Relaxed structures from a DFT study of a free-standing (001) film of 6 cation layers cut from antipolar orthorhombic (Pbca) Hf0.5Zr0.5O2; indexed on a 10.0 × 5.2 × 5.1 Å cell, Hf and Zr in alternate planes, with 2 × (O replaced by 2 F) on each face per 53 Å² cell

They can include metastable forms, forms that only their symmetry keeps from distorting, and reference structures, such as a clean host or a free molecule. Many lattices were held, and may come from another functional. Learned potentials proposed many of the starting structures, and made any amorphous part.

A film (8 F, 12 Hf, 44 O and 12 Zr atoms), relaxed in r2SCAN+rVV10:
76
Lattice="5.238 0 0 0 10.0239 0 0 0 29.9" pbc="T T F"
F 1.914 8.904 6.981
F 4.39 5.994 7.097
F 4.426 0.047 7.481
F 1.69 5.016 7.485
O 1.964 1.943 8.269
O 4.602 3.091 8.344
Zr 2.871 8.867 8.641
Zr 2.747 3.686 8.709
Hf 0.237 6.128 8.679
Hf 0.137 1.324 8.762
O 4.599 7.877 9.244
O 1.957 7.152 9.284
O 3.96 5.267 9.837
O 1.347 9.801 9.796
O 3.859 0.268 9.905
O 1.249 4.757 9.926
O 0.582 2.038 10.705
O 3.181 2.948 10.704
Hf 2.448 6.16 11.135
Zr 5.077 8.847 11.127
Hf 2.423 1.123 11.197
Zr 5.03 3.859 11.191
O 3.275 7.924 11.739
O 0.664 7.092 11.776
O 3.992 0.235 12.411
O 1.366 4.786 12.429
O 3.878 5.258 12.422
O 1.263 9.785 12.401
O 1.98 2.055 13.12
O 4.607 2.929 13.145
Hf 0.18 1.144 13.706
Zr 2.791 3.832 13.709
Hf 0.193 6.149 13.674
Zr 2.812 8.848 13.671
O 1.975 7.089 14.293
O 4.608 7.921 14.26
O 3.873 0.237 14.943
O 1.365 9.794 14.941
O 1.253 4.783 14.963
O 3.983 5.249 14.96
O 0.644 2.077 15.609
O 3.248 2.91 15.644
Hf 2.425 1.137 16.229
Zr 5.045 3.836 16.232
Hf 2.438 6.157 16.197
Zr 5.065 8.844 16.195
O 0.639 7.068 16.783
O 3.249 7.942 16.758
O 3.978 0.247 17.482
O 1.355 4.774 17.502
O 3.865 5.247 17.492
O 1.252 9.798 17.474
O 1.954 2.08 18.127
O 4.582 2.913 18.164
Hf 0.195 6.137 18.705
Zr 2.827 8.873 18.713
Hf 0.171 1.149 18.768
Zr 2.78 3.836 18.775
O 2.036 7.052 19.198
O 4.676 7.962 19.199
O 3.997 5.282 19.997
O 1.37 9.77 19.977
O 3.897 0.257 20.069
O 1.272 4.791 20.107
O 0.662 2.142 20.618
O 3.257 2.868 20.657
Hf 2.482 6.338 21.141
Hf 2.38 1.12 21.225
Zr 5.111 8.698 21.192
Zr 4.985 3.857 21.261
O 0.655 6.956 21.636
O 3.255 8.106 21.558
F 0.924 0.008 22.417
F 3.432 5.061 22.422
F 3.457 1.007 22.814
F 0.709 3.891 22.919

A film (8 F, 12 Hf, 44 O and 12 Zr atoms), relaxed in r2SCAN+rVV10:
76
Lattice="5.238 0 0 0 10.0239 0 0 0 30" pbc="T T F"
F 1.982 8.881 7.011
F 4.453 0.074 7.54
F 1.476 5.011 7.488
F 4.021 5.531 7.453
O 1.965 2.06 8.33
O 4.617 3.1 8.493
Zr 2.789 3.807 8.71
Zr 2.869 8.847 8.711
Hf 0.168 1.342 8.826
Hf 0.196 6.066 8.775
O 1.944 7.127 9.342
O 4.601 7.856 9.25
O 1.357 9.809 9.838
O 3.865 0.26 9.957
O 1.256 4.761 9.992
O 3.971 5.277 10.001
O 0.581 2.017 10.791
O 3.172 2.969 10.769
Hf 2.434 6.164 11.231
Zr 5.085 8.859 11.177
Hf 2.441 1.145 11.252
Zr 5.02 3.833 11.274
O 0.651 7.101 11.843
O 3.278 7.933 11.782
O 3.999 0.233 12.468
O 1.351 4.788 12.505
O 3.863 5.259 12.524
O 1.269 9.784 12.452
O 1.985 2.054 13.188
O 4.601 2.925 13.217
Hf 0.182 6.15 13.749
Zr 2.81 8.852 13.728
Hf 0.186 1.141 13.765
Zr 2.783 3.835 13.786
O 4.602 7.925 14.327
O 1.975 7.092 14.352
O 3.87 0.241 15.003
O 1.25 4.788 15.037
O 3.982 5.25 15.043
O 1.364 9.795 15.001
O 0.643 2.08 15.672
O 3.246 2.913 15.718
Hf 2.422 1.14 16.293
Zr 5.043 3.836 16.306
Hf 2.436 6.162 16.267
Zr 5.06 8.85 16.259
O 0.635 7.074 16.85
O 3.247 7.947 16.828
O 3.976 0.252 17.547
O 1.249 9.803 17.539
O 1.351 4.78 17.574
O 3.86 5.253 17.567
O 1.951 2.086 18.193
O 4.579 2.918 18.235
Hf 0.169 1.154 18.835
Zr 2.775 3.841 18.846
Hf 0.191 6.143 18.775
Zr 2.823 8.879 18.781
O 2.032 7.06 19.269
O 4.672 7.968 19.269
O 1.366 9.776 20.045
O 3.893 0.264 20.135
O 3.994 5.288 20.07
O 1.268 4.798 20.178
O 0.659 2.149 20.685
O 3.254 2.874 20.727
Hf 2.478 6.345 21.212
Hf 2.377 1.126 21.293
Zr 4.982 3.863 21.331
Zr 5.107 8.705 21.262
O 3.252 8.113 21.629
O 0.652 6.964 21.708
F 0.922 0.016 22.486
F 3.428 5.068 22.493
F 3.458 1.011 22.879
F 0.707 3.897 22.989

A film (8 F, 12 Hf, 44 O and 12 Zr atoms), relaxed in r2SCAN+rVV10:
76
Lattice="5.238 0 0 0 10.0239 0 0 0 29.6" pbc="T T F"
F 1.974 8.887 6.996
F 4.03 5.542 7.423
F 4.452 0.078 7.523
F 1.482 5.019 7.463
O 1.966 2.065 8.308
O 4.618 3.104 8.467
Zr 2.791 3.812 8.686
Zr 2.871 8.853 8.692
Hf 0.17 1.348 8.806
Hf 0.199 6.074 8.751
O 4.603 7.863 9.23
O 1.947 7.134 9.321
O 1.359 9.816 9.82
O 3.868 0.267 9.937
O 1.258 4.767 9.967
O 3.974 5.283 9.975
O 3.176 2.974 10.747
O 0.584 2.024 10.769
Hf 2.444 1.152 11.233
Hf 2.437 6.169 11.207
Zr 5.087 8.866 11.157
Zr 5.023 3.839 11.251
O 0.654 7.108 11.821
O 3.281 7.939 11.762
O 4.003 0.24 12.449
O 1.27 9.791 12.434
O 1.356 4.793 12.479
O 3.866 5.264 12.501
O 1.988 2.06 13.169
O 4.605 2.929 13.198
Hf 0.189 1.147 13.749
Hf 0.183 6.157 13.724
Zr 2.812 8.857 13.708
Zr 2.787 3.839 13.765
O 1.976 7.097 14.332
O 4.601 7.929 14.312
O 3.871 0.246 14.98
O 1.249 4.792 15.005
O 3.986 5.253 15.021
O 1.368 9.8 14.986
O 0.646 2.083 15.663
O 3.248 2.919 15.709
Hf 2.439 6.159 16.241
Zr 5.06 8.865 16.245
Hf 2.433 1.14 16.284
Zr 5.054 3.844 16.288
O 0.645 7.089 16.835
O 3.252 7.94 16.819
O 3.984 0.258 17.512
O 1.363 4.785 17.527
O 3.867 5.254 17.543
O 1.255 9.809 17.527
O 1.957 2.089 18.201
O 4.589 2.923 18.241
Hf 0.184 6.193 18.747
Hf 0.17 1.147 18.812
Zr 2.781 3.853 18.813
Zr 2.813 8.828 18.773
O 2.032 7.03 19.284
O 4.676 8.003 19.256
O 3.869 0.264 20.047
O 1.355 9.797 20.046
O 1.242 4.804 20.064
O 3.981 5.277 20.054
O 0.659 2.155 20.737
O 3.259 2.886 20.786
Hf 2.411 1.092 21.248
Zr 5.025 3.932 21.268
Hf 2.397 6.235 21.293
Zr 5.029 8.81 21.33
O 3.261 7.979 21.581
O 0.66 7.106 21.676
F 1.114 0.029 22.534
F 3.689 5.102 22.527
F 3.775 0.502 22.599
F 1.169 4.566 22.604
